First-principles data

When the band of the Hf-Cl stretch of Cl bonded to Hf (one mode per cell) at the reacting site after the step O-H* + HfCl4 → O-HfCl3* + HCl on Al2O3 (amorphous, surface OH: 7.2 nm⁻²) (slab model with a cell area of 1.1 nm²) is calculated with r²SCAN+rVV10 (remark: one small patch, and a learned potential made the glass; other bonds also changed, which the equation doesn't show; the product may have lower forms; less sure, as it couples to atoms that were held), the relative weight of the specified vibration in the band is 78 %.